formula	symmetry	case	method	remark	result
Pd6 adsorbed on clean wurtzite ZnO(10-10)	-	most stable three-dimensional or standing geometry	r2SCAN+rVV10	-	min. d(Pd–Pd), intracluster 2.53 angstrom; shortest adsorbate–O(surface) distance 2.09 angstrom; cluster net charge from Bader analysis 0.20 e; total Hirshfeld spin moment of the cluster 0.0 μ_B; energy to detach the cluster from the support with its shape held frozen (positive if bound) 7.21 eV
diffusion of the interstitial C along the (114)[1-10] symmetric tilt grain boundary in C11b WSi2	-	-	RPBE	not checked against measurements	energy barrier to migration along [1-10] 1.57 eV; energy barrier to migration along [22-1] 1.57 eV; lowest activation energy for migration along the boundary minus that in the bulk 0.78 eV; migration barrier in the easiest direction minus the bulk's, plus the segregation energy -1.75 eV
InGaZnO4 in a low-density amorphous state at 4.75 g/cm³	-	metal atom (of those within 4 Å) whose 1s level changes most at interstitial H (charge +1)	LAK ΔSCF on r2SCAN geometries	not checked against measurements; a learned potential made the glass; some sites aren't minima in HSE06; some sites include a lasting rearrangement of the glass	site-to-site variation (1σ) in the Zn 2p core-level shift across the 12 sites where the atom in question is Zn 0.31 eV
the reaction Ru(acac)2(CO)2* → Ru(acac)2(CO)* + CO* on Al-terminated RuAl(100) precovered with 4.3 C2H5 per nm²	-	1.61 nm² cell, acac: acetylacetonate	RPBE//rev-vdW-DF2	it binds differently on the clean surface	transition-state destabilization relative to the clean surface, both energies referenced to the gas (positive = less stable) 4.85 eV
O vacancy near the interface of amorphous HfO2 on monolayer MoS2	-	2.1 Å into the amorphous HfO2 from interface 1, total charge +1, reaction: H in the O vacancy → the vacancy + H on a nearby anion	r2SCAN+rVV10	one path at one site in one model; may include a change elsewhere in the stack; not checked against measurements	barrier for the forward reaction 2.47 eV
α-cristobalite SiO2(101) surface with 4.9 NH2 groups per nm²	-	etch step (*O)SiF3 + HCl(g) → *OH + SiClF3(g) (HCl breaking the last Si-O back bond; once the site has reacted with 2 HF), periodic slab with a lateral area of 1.63 nm²	transition-state theory on RPBE//r2SCAN+rVV10	r2SCAN+rVV10 missed its lab check on barriers; a higher saddle may lie on the way; a proton is already shared or passed in the adsorbed state; the surface is metastable, as it has a lower form	log₁₀[k(25 °C)/s⁻¹] for reaction from the adsorbed complex -17.6; log₁₀[k(250 °C)/s⁻¹] for reaction from the adsorbed complex -4.5; log₁₀[k(600 °C)/s⁻¹] for reaction from the adsorbed complex 2.5
cleavage of SiHCl3* into SiCl3* and H* on the (100) face of Co/Si-terminated CoSi predosed with 1.3 iPr-amd per square nanometre	-	1.56 nm² cell, iPr-amd: N,N'-diisopropylacetamidinate	harmonic transition-state theory on optB88-vdW//rev-vdW-DF2	the same calculation in rev-vdW-DF2 missed its lab check on clean surfaces' barriers; may be too fast, as any rise to the separated fragments isn't counted	lg(k_fwd/s⁻¹) at 200 °C 7.9; lg(k_fwd/s⁻¹) at 300 °C 8.8; lg(k_fwd/s⁻¹) at 400 °C 9.4
bare (100) facet of MgO	-	ligand transfer O* + WOF4 → O-WOF3* + F*, which hands F to a top Mg atom (originally bonded to 5 O), lateral cell area of 1.41 nm²	r2SCAN+rVV10	not checked against measurements	E_ads of the reactant prior to reaction (more negative = stronger binding) -2.92 eV; reaction energy with the separated reactants as the zero of energy -0.43 eV
single W adatom on Ru(1 ML, pseudomorphic)/Mo(110)	-	-	r2SCAN+rVV10	this method missed its lab check on metal adatoms; probably depends on the cell's size; the added element's arrangement is assumed	energy change on adsorbing an isolated atom on the surface (negative if bound) -6.965 eV
bilayer of WSiGeN4 (N-Si-N-W-N-Ge-N from the bottom) on MoSi2N4 in AbBcBbA AcCbCcA stacking	-	site letters run upward, cations lowercase and anions uppercase, layers constrained to equal in-plane lattice constants	rev-vdW-DF2	not checked against measurements	energy relative to the AbBcBbA BaAcAaB stacking 79.04 meV per unit cell; van der Waals gap (distance between facing atomic planes) 3.478 angstrom; change in electrostatic potential from the bottom vacuum to the top vacuum -547.7 mV
clean InN(000-1)-(2×2) surface with In adatoms	-	reaction AlCl3(g) → AlCl2* + Cl* (dissociative adsorption; AlCl2 goes to the N rest atom and Cl to the In adatom) at an adatom and the nearest rest atom (bare In and bare N), 1.30 nm² slab cell	r2SCAN+rVV10	-	change in zero-point energy on adsorption, before reaction 0.03 eV; ΔZPE of reaction (separated reactants → product) 0.03 eV
4H-CSi	No. 186	Ta incorporated on the C sublattice, polytype 4H, C k-site, q = +2, 1 unpaired e⁻, Ta relaxed off-site, carrier scattering excluded, N_def = 1E20/cm³, directional avg.	PBEsol (partly with r2SCAN force constants) + T-matrix and Boltzmann transport	the same calculation in r2SCAN missed its lab check on dopants that give free carriers; the defect's scattering is probably a little low; leaves out scattering by the defect's spin or reorientation; from a small supercell, whose images affect the defect strongly	phonon heat conductivity at a temperature of 200 K 117 W m-1 K-1; phonon heat conductivity at a temperature of 400 K 70.6 W m-1 K-1; phonon heat conductivity at a temperature of 600 K 54.8 W m-1 K-1
c-BN	-	Zn incorporated on the B sublattice, charge +1, spin 1, about C3v symmetry, nucleus: B with 4 N at 1.56 to 1.57 Å, 2.8 Å from the atom with the most spin, mean of 3 alike	PBEsol on HSE06 geometries	-	a_iso(¹¹B) -1.38 MHz; b(¹¹B) (A∥ = a + 2b) 0.19 MHz; C_Q(¹¹B) -0.07 MHz; N↑ − N↓ in the atom's Voronoi cell -0.001 electrons
Be-Si co-doped h-BN-like AlN (8.33% Be, 8.33% Si of cation sites), constrained to be planar	-	fully relaxed Al40Be4Si4N48 supercell, one special quasi-random structure	r2SCAN+rVV10	-	Al effective coordination number 4.6; mean bond length around Al 1.932 angstrom; Be effective coordination number 3.5; mean bond length around Be 1.816 angstrom; Si effective coordination number 4.4; mean bond length around Si 1.821 angstrom
tetragonal O4SiZr	No. 141	Si monovacancy, total magnetic moment 1 μB for q = -1 and 0 μB for q = -2, metastable configuration at q = -2	HISS	one charge is never the lowest (negative U); one vibration describes it poorly; such barriers missed their lab check, and real ones can be far lower	classical barrier to electron trapping by the defect in charge state -1, from configuration-coordinate curves 0.43 eV; non-radiative electron-capture barrier by Marcus theory, starting from charge state -1 0.08 eV; height of the crossing point above the initial-state minimum in the configuration coordinate diagram, hole capture at q = -2 1.64 eV; Marcus activation energy for hole capture by the defect in charge state -2 0.66 eV
sphalerite (SZn)	-	vanadium incorporated on the Zn sublattice, most favourable atomic arrangement for each defect charge	DD-r2SCAN	not checked against measurements	principal value of the isotropic elastic dipole tensor, P, for q = +1 and E_F = E_VBM (positive = expansive) 2.8 eV